Computed values

Sn2Ni3Li5O10 (P-1); r²SCAN+U; magnetisation 0.31 T
Ca2SnS4 (Ama2); r²SCAN+rVV10 shifted to the HSE06 gap; refractive index at 589 nm (along a) 2.42; refractive index at 589 nm (along b) 2.40; refractive index at 589 nm (along c) 2.49
zinc-blende InSb (F-43m); r²SCAN+rVV10; bulk over shear modulus 2.04; longitudinal sound speed 3.65 km/s; transverse sound speed 1.99 km/s; mean sound speed 2.22 km/s; Debye temperature 203 K; minimum lattice thermal conductivity 0.40 W/(m K); vs measured: longitudinal speed of sound = 3.66 km/s (298 K), transverse speed of sound = 1.91 km/s (293 K), Debye temperature = 200 K (zincblende, from elastic constants)
RhCa3Si3 (Cmcm); r2SCAN meta-GGA; volume 21.0 Å³/atom
Pu2NpK2S6 (C2/m); r²SCAN+rVV10; electron density of states mass 7.4 m_e; effective density of conduction states at 300 K 5.1e+20 per cm³; distance to the next conduction band of its spin 0.04 eV; hole mass 47 m_e; hole density of states mass 19 m_e; effective density of valence states at 300 K 2e+21 per cm³
In2ZnRh4Sc (P4/mmm); r2SCAN meta-GGA; bulk modulus 173 GPa
MgV3O8 (C2/c); r²SCAN+U; gap slope with pressure -21.1 meV/GPa; theoretical gap slope with log volume 2.17 eV; theoretical least direct gap slope with log volume 2.30 eV; log moment slope with log volume 0.33; hydrostatic bulk modulus 103 GPa
Ag7Sc (Fm-3m); r2SCAN meta-GGA; states at the Fermi level per eV per atom of its element (Sc 3d) 0.85; states at the Fermi level per eV per atom of its element (Ag 4d) 0.039